Calculated properties

Compound & Space group & System & Theory & Remark & ¹⁴N isotropic hyperfine coupling constant [MHz] & Axial part b of the ¹⁴N hyperfine interaction (A∥ = a_iso + 2b) [MHz] & ¹⁴N quadrupole coupling constant e²qQ/h [MHz] & Voronoi spin population of the atom [electrons] \\
\hline
beta-trisilicon tetranitride & No. 176 & phosphorus-on-silicon substitution (PSi), charge -2, spin 1/2, about C1 symmetry, nucleus: N with 3 Si at 1.72 to 1.75 Å, 3.04 Å from the atom with the most spin & PBEsol on HSE06 geometries & this charge is never the stable one & 3.54 & 1.68 & -2.30 & 0.043 \\